Task: estimate the PBEsol on HSE06 geometries result for an O vacancy with added S (charge 0; 0.4 Å into the amorphous Al2O3 from the interface; nearest its centre are S at 0.0 Å, Al at 2.3 Å and Al at 2.4 Å) in a stack of amorphous In$_{3}$GaZn$_{2}$O$_{8}$ with an amorphous Al$_{2}$O$_{3}$ overlayer (remark: atoms' shifts narrowly missed their lab check; one small model of the interface; includes a wider rearrangement of the stack).
Answer: initial-state Al 2p binding-energy shift caused by the defect (one atom 2.3 Å from the defect's centre) 0.18 eV, initial-state Al 2p binding-energy shift caused by the defect (one atom 2.4 Å from the defect's centre, the lower in value of 2 sorts there) -0.36 eV, initial-state Al 2p binding-energy shift caused by the defect (one atom 2.4 Å from the defect's centre, the higher in value of 2 sorts there) -0.02 eV, initial-state Al 2p binding-energy shift caused by the defect (one atom 2.5 Å from the defect's centre) 0.22 eV, initial-state O 1s binding-energy shift caused by the defect (one atom 2.8 Å from the defect's centre) -0.18 eV and initial-state O 1s binding-energy shift caused by the defect (one atom 2.9 Å from the defect's centre, the 4th highest in value of 4 sorts there) -0.51 eV